Bi$_2$PPd$_6$ [Fm$\bar{3}$m] by r²SCAN -> colour CIELAB (L*) 82, colour CIELAB (a*) 0.00, colour CIELAB (b*) 0.00, colour CIELAB (C*) 1
Al$_6$HfZr [I4mm] by r²SCAN -> states at Fermi level with spin-orbit coupling 0.26 per eV per atom, cohesive energy with spin-orbit coupling 4.63 eV/atom